DFT results

We ran MACE-MPA-0 (machine-learned potential) on SnCeO₄ in P4/mmm and found that its enthalpy of mixing ΔH_mix from the Fm-3m end members CeO₂ and SnO₂ is 91.76 meV per atom.